Computed values

Compound & Symmetry & System & Functional & Result \\
\hline
orthorhombic ordered Hf$_{0.5}$Ti$_{0.5}$O$_{2}$ & P2$_{1}$2$_{1}$2 & (012) surface plane & r2SCAN & E$_{ad}$ of CO on a metal(loid) cation -0.63 eV \\
monoclinic copper nickel titanium oxide Cu$_{2}$NiTiO$_{4}$ & P2/c & (100) surface plane, on: cation & r2SCAN+U & E$_{ad}$ of CO on a metal(loid) cation -2.16 eV; E$_{ad}$ of H$_{2}$O on a metal(loid) cation -2.48 eV; E$_{ads}$(CO) − E$_{ads}$(H$_{2}$O) on a metal or metalloid ion 0.32 eV \\
rhombohedral calcium vanadium oxide Ca$_{3}$V$_{17}$O$_{20}$ & R$\bar{3}$m & (01$\bar{1}$5) surface plane & r2SCAN+U & E$_{ad}$ of CO on a metal(loid) cation -1.28 eV \\
CuNbO3 & C2/m & (001) surface, on: cation & r2SCAN & E$_{ad}$ of CO on a metal(loid) cation -1.49 eV \\
rhombohedral lithium copper tungsten oxide LiCuWO$_{4}$ & R$\bar{3}$ & (21$\bar{3}$1) surface plane, on: cation & r2SCAN+U & E$_{ad}$ of CO on a metal(loid) cation -0.33 eV; E$_{ad}$ of H$_{2}$O on a metal(loid) cation -0.87 eV; E$_{ads}$(CO) − E$_{ads}$(H$_{2}$O) on a metal or metalloid ion 0.54 eV \\
MgVO2 & I41/amd & (100) surface, on: cation & r2SCAN+U & E$_{ad}$ of CO on a metal(loid) cation -1.29 eV; E$_{ad}$ of H$_{2}$O on a metal(loid) cation -0.68 eV; E$_{ads}$(CO) − E$_{ads}$(H$_{2}$O) on a metal or metalloid ion -0.62 eV \\
rhombohedral FeMoB$_{2}$O$_{6}$ & R$\bar{3}$ & (10$\bar{1}$4) surface plane, on: cation & r2SCAN+U & E$_{ad}$ of CO on a metal(loid) cation -1.09 eV; E$_{ad}$ of H$_{2}$O on a metal(loid) cation -1.56 eV; E$_{ads}$(CO) − E$_{ads}$(H$_{2}$O) on a metal or metalloid ion 0.47 eV \\
LiCuNiMn3O8(100) surface & P213, no. 198 & on: cation & r2SCAN+U & E$_{ad}$ of CO on a metal(loid) cation -0.50 eV; E$_{ad}$ of H$_{2}$O on a metal(loid) cation -0.88 eV; E$_{ads}$(CO) − E$_{ads}$(H$_{2}$O) on a metal or metalloid ion 0.38 eV \\
delafossite CuCoO2 & R-3m & (01-12) surface, on: cation & r2SCAN & E$_{ad}$ of CO on a metal(loid) cation -1.22 eV; E$_{ad}$ of H$_{2}$O on a metal(loid) cation -1.01 eV; E$_{ads}$(CO) − E$_{ads}$(H$_{2}$O) on a metal or metalloid ion -0.22 eV \\